Calculated properties

With PBEsol, we obtain for Au4Si (C2221) a volume of 18 Å³ per atom.
Calculations on ScMnGe (P-62m) with r2SCAN (remark: doubtful) yield a volume of 18 Å³ per atom.